First-principles data

We ran r2SCAN+rVV10 on monoclinic Ba8RhCu2 (C2/m) and found that its volume is 48.2 Å³/atom.

We ran r2SCAN+rVV10 on monoclinic Cs4AuI2Cl (P2/m) and found that its volume is 49.5 Å³/atom.

When trigonal CsDyMnBr6 (P312) is calculated with r2SCAN+U+rVV10, the volume is 38.5 Å³/atom.

When hexagonal HfZrPd4Ga2 (P-6m2) is calculated with r²SCAN, the volume is 16.9 Å³/atom.